When a Br_S center (site 2 of 3) in Zn5S3Se2 (space group Cm, No. 8) (1/9 substitution) is calculated with PBEsol (remark: doubtful), the ΔE_sub is 1.73 eV. When a N_O center in rutile GeO2 (space group P42/mnm, No. 136) (1/16 substitution) is calculated with PBEsol, the ΔE_sub is 4.28 eV. When an Ag_Pb center (site 2 of 2) in Pb3ZrTi2O9 (space group Pmm2, No. 25) (1/6 substitution) is calculated with LDA (remark: doubtful: it includes the strain energy of another functional's geometry), the ΔE_sub is 3.46 eV. We ran PBEsol on a Bi_Ge center (site 1 of 2) in SnGe3Se8 (space group P-4, No. 81) (1/6 substitution) and found that its ΔE_sub is 1.02 eV. We ran r2SCAN on an As_Ge center (site 3 of 7) in Ge7Si (space group R3m, No. 160) (1/28 substitution) (remark: doubtful) and found that its ΔE_sub is 0.51 eV. When an Au_Zn center in C15 HfZn2 (1/16 substitution) is calculated with MACE-MPA-0 (machine-learned potential), the ΔE_sub is -0.07 eV. We ran r2SCAN on a Li_Cu center in Cu (1/27 substitution) (remark: doubtful: it includes the strain energy of another functional's geometry) and found that its ΔE_sub is -0.05 eV. We ran MACE-MPA-0+D3(BJ) (machine-learned potential) on a P_Si center in β-SiC (1/27 substitution) and found that its ΔE_sub is 1.22 eV.